DFT results

Crystal  Space group  Method  Result
C₆H₆N₄O  P2₁/c  r2SCAN+rVV10  hole effective mass at 6° from the normal to the bc plane 0.75 m0; effective mass of holes at 6° to the c-axis 3.3 m0; hole mass along the b-axis 4.9 m0
CrTiBr₆  C2/c  r2SCAN+U+rVV10  m* of holes at 8° from the a-axis 3.7 m0; hole mass along the b-axis 24 m0; hole eff. mass (8° from ab-plane normal) 29 m0
NaBi₃O₄I₂  Amm2  r²SCAN  hole mass along the b-axis 0.65 m0; hole effective mass along the a axis 0.79 m0
Fr2TlCoF6  Immm  r2SCAN+U  hole mass parallel to the c-axis 0.80 m0; hole mass along the b-axis 1.2 m0; hole effective mass along the a axis 1.3 m0
NaEuPS₄  P2₁/m  r²SCAN  hole mass along the b-axis 27 m0
KHg₂AlS₄  I222  r2SCAN+rVV10  hole mass parallel to the c-axis 1.3 m0; hole mass along the b-axis 1.8 m0; hole effective mass along the a axis 2.5 m0
C₇H₁₀CuO₁₀  P1̄  r2SCAN+rVV10  hole effective mass along the a axis 36 m0
Na4Pd(PO4)2  C2/m  r²SCAN  hole eff. mass (20° from ab-plane normal) 37 m0
Ag4ICl3  I-42m  r2SCAN+rVV10  hole effective mass in the ab plane 1.4 m0; hole mass parallel to the c-axis 1.4 m0
Mn₃Cr₃O₈  C2/m  r2SCAN+U  hole eff. mass (21° from ab-plane normal) 1.0 m0; hole mass along the b-axis 2.7 m0; mh* along [101̄] 33 m0
Cs2Cd2SnTe4  C2/m  r2SCAN+rVV10  hole mass along the b-axis 0.43 m0; effective mass of holes at 8° to the c-axis 0.99 m0; hole effective mass at 8° from the normal to the bc plane 5.5 m0
BaSnSiS4  P21/m  r2SCAN+rVV10  m* of holes at 6° from the a-axis 0.47 m0; hole mass along the b-axis 3.4 m0; hole eff. mass (6° from ab-plane normal) 3.8 m0
MnSn₂S₃  Pnma  r2SCAN+rVV10  hole mass along the b-axis 0.18 m0; hole effective mass along the a axis 0.25 m0; hole mass parallel to the c-axis 3.0 m0
BiSc2RuO8  Cmmm  r²SCAN  hole effective mass along the a axis 9.2 m0; hole mass parallel to the c-axis 16 m0; hole mass along the b-axis 25 m0
Sr3Al2(SeO3)6  R-3c  r²SCAN  hole effective mass in the ab plane 9.1 m0; hole mass parallel to the c-axis 31 m0
TlBa₂RuO₆  C2/m  r²SCAN  effective mass of holes normal to the (100) plane 3.5 m0; hole mass along the b-axis 4.8 m0; hole mass parallel to the c-axis 4.9 m0
NaAg₂HCl₄  Fmm2  r²SCAN  hole mass parallel to the c-axis 0.39 m0; hole effective mass along the a axis 0.58 m0
C12H6O3  C2/c  r2SCAN+rVV10  hole mass parallel to the c-axis 1.5 m0; hole mass along the b-axis 3.2 m0
C₁₄H₈Mn₂N₂O₁₀  P2₁/c  r2SCAN+rVV10  effective mass of holes at 2° to the c-axis 50 m0
K₃PS₄  Pnma  r2SCAN+rVV10  hole mass along the b-axis 1.6 m0; hole effective mass along the a axis 2.5 m0; hole mass parallel to the c-axis 3.0 m0
LiTlZrCl₆  P3̄1c  r2SCAN+rVV10  hole effective mass in the ab plane 0.98 m0; hole mass parallel to the c-axis 0.66 m0
Rb₃Sr₂NpTe₆  C2/m  r2SCAN+rVV10  m* of holes at 4° from the a-axis 2.5 m0; hole mass along the b-axis 4.4 m0; hole eff. mass (4° from ab-plane normal) 5.5 m0
BiC₃N₃H₆S₆  P1̄  r2SCAN+rVV10  hole mass along an axis tilted 16° from [110] 3.6 m0; hole effective mass at 26° from the normal to the bc plane 4.9 m0; hole eff. mass (17° from ab-plane normal) 13 m0
C₂H₂BrN₃Zn  P2₁/c  r2SCAN+rVV10  m* of holes at 20° from the a-axis 7.9 m0; hole mass along the b-axis 8.8 m0; hole eff. mass (20° from ab-plane normal) 20 m0
CsBe4(BO3)3  Pnma  r²SCAN  hole mass parallel to the c-axis 6.1 m0; hole mass along the b-axis 11 m0; hole effective mass along the a axis 21 m0
K3SrCd2Cl9  P-3m1  r2SCAN+rVV10  hole effective mass in the ab plane 1.1 m0; hole mass parallel to the c-axis 2.2 m0
InAlSe₃  P6₁  r2SCAN+rVV10  hole effective mass in the ab plane 4.2 m0; hole mass parallel to the c-axis 0.75 m0
PaMo5O16  P2  r2SCAN+U  m* of holes at 4° from the a-axis 3.1 m0; hole eff. mass (4° from ab-plane normal) 17 m0; hole mass along the b-axis 34 m0
Bi4SnS7  P21/m  r2SCAN+rVV10  hole mass along the b-axis 0.57 m0; hole effective mass at 16° from the normal to the bc plane 0.65 m0; effective mass of holes at 16° to the c-axis 0.96 m0
Na₃Eu₂(BO₃)₃  Amm2  r²SCAN  hole mass parallel to the c-axis 8.3 m0; hole effective mass along the a axis 9.3 m0
Cs₄Mg₃CdF₁₂  R3̄m  r²SCAN  hole effective mass in the ab plane 13 m0
C₂₀H₂₅NO₅  P1  r2SCAN+rVV10  effective mass of holes at 5° to the c-axis 5.9 m0; m* of holes at 15° from the a-axis 24 m0